Formula  System  Theory  Remark  Isotropic ⁶⁹Ga hyperfine coupling a [MHz]  Axial ⁶⁹Ga hyperfine coupling b (A∥ = a + 2b) [MHz]
hexagonal GaN  B_Ga–In_Ga, charge +1, spin 1/2, about C1 symmetry, nucleus: Ga with 4 N at 1.93 to 1.95 Å, 1.93 Å from the atom with the most spin, the lower in isotropic coupling's size of 2 such  r2SCAN on HSE06 geometries  the isotropic part lacks core polarization; in a test radical the isotropic part was over 25% off the all-electron value  -101  -0.45